Simulation summary

formula	symmetry	theory	result
Nd2Ni2In	P4/mbm	r²SCAN	quadrupole coupling size (In) 126 MHz; highest NQR line (In) 21.1 MHz
K2NaAcCl6	P21/c	r²SCAN+rVV10	quadrupole coupling size (Na) 0.419 MHz; highest NQR line (Na) 0.214 MHz; field gradient Vzz (Ac) 3.62 ×10²¹ V/m²; field gradient's asymmetry (Ac) 0.97
BaCo2In3	Cmcm	r²SCAN	quadrupole coupling size (Co) 13.8 MHz; highest NQR line (Co) 2.84 MHz
BaAuSb	I41md	r²SCAN+rVV10	quadrupole coupling size (Sb) 348 MHz; highest NQR line (Sb) 104 MHz
C24H24N6O8S2Zn	P-1	r²SCAN+rVV10	quadrupole coupling size (S) 4.03 MHz; highest NQR line (S) 2.16 MHz
ScZr2Ni4Ge2Si2	Immm	r²SCAN	quadrupole coupling size (Zr) 21.4 MHz; highest NQR line (Zr) 5.92 MHz; field gradient Vzz (Ni) 1.57 ×10²¹ V/m²; field gradient's asymmetry (Ni) 0.66; quadrupole coupling size (Ni) 6.17 MHz; highest NQR line (Ni) 3.30 MHz
Ba2Pd2In	Fdd2	r²SCAN	quadrupole coupling size (Pd) 150 MHz; highest NQR line (Pd) 41.2 MHz; field gradient Vzz (In) -6.31 ×10²¹ V/m²; field gradient's asymmetry (In) 0.06; quadrupole coupling size (In) 118 MHz; highest NQR line (In) 19.6 MHz
Gd3Pt2In3	P-62m	r²SCAN	quadrupole coupling size (In) 191 MHz; highest NQR line (In) 31.2 MHz
C14H10N2NiO4S4	P-1	r²SCAN+rVV10	quadrupole coupling size (Ni) 49.8 MHz; highest NQR line (Ni) 24.9 MHz
CsKMoBr6	P312	r²SCAN+U+rVV10	quadrupole coupling size (K) 1.73 MHz; highest NQR line (K) 0.864 MHz; field gradient Vzz (Mo) 14.4 ×10²¹ V/m²; field gradient's asymmetry (Mo) 0.00; quadrupole coupling size (Mo) 7.68 MHz; highest NQR line (Mo) 2.30 MHz
NaTiF4	Pbcn	r²SCAN+U	quadrupole coupling size (Ti) 16.0 MHz; highest NQR line (Ti) 3.42 MHz
Rb2Ce2ZrSe6	C2/m	r²SCAN+rVV10	quadrupole coupling size (Zr) 3.30 MHz; highest NQR line (Zr) 0.904 MHz
La2Pt3CuAs4	P-4m2	r²SCAN	quadrupole coupling size (Cu) 0.497 MHz; highest NQR line (Cu) 0.248 MHz
delafossite AgRhO2	R-3m	r²SCAN	quadrupole coupling size (O) 0.771 MHz; highest NQR line (O) 0.231 MHz
C16H12F16I2N2	P-1	r²SCAN+rVV10	quadrupole coupling size (I) 2089 MHz; highest NQR line (I) 627 MHz
Sr2Pt4ZnSb3	P-4m2	r²SCAN	quadrupole coupling size (Zn) 9.22 MHz; highest NQR line (Zn) 2.77 MHz